First-principles data

amorphous InGaZnO4 (cooled at 3 K/ps), O atom (bonded to 1 Ga and 2 Zn; to 1 In, 1 Ga and 2 Zn without the defect; 3.26 Å from the defect) at an O vacancy holding two H (charge 0; as two H on metals; the missing O was bonded to 1 In, 1 Ga and 1 Zn; nearest metals Zn at 2.1 Å, In at 2.1 Å, Zn at 2.7 Å, Ga at 3.0 Å and Ga at 3.1 Å) | r2SCAN meta-GGA (remark: not checked against measurements; a learned potential made the glass; with the core hole its sign may differ) | initial-state O 1s binding-energy shift (relative to its element's mean in the defect-free film): -0.17 eV | initial-state O 1s binding-energy shift (relative to the same atom without the defect): -0.50 eV